PET-OMat-S (machine-learned potential) run on cesium tin iodide (Cs2SnI6) (space group Fm-3m), (111) slab, film thickness 13.9 Å finished: surface formation energy = 0.0 J/m²